DFT results

Crystal & Space group & Theory & Result \\
\hline
rubidium tetrachloromanganate(II) & I4/mmm & r2SCAN+U+rVV10 & Rb 4p electron count per atom (filled states) 6.0; occupied Rb 4p band centre relative to the VBM -9.26 eV; Mn 3d electron count per atom (filled states) 5.2; occupied Mn 3d band centre relative to the VBM -2.57 eV; Cl 3p electron count per atom (filled states) 5.7; occupied Cl 3p band centre relative to the VBM -1.89 eV \\
Mg$_2$Pd$_5$Au & I4/mmm & r2SCAN & ρλ along the worst axis 9.89 ×10⁻¹⁶ Ω m² \\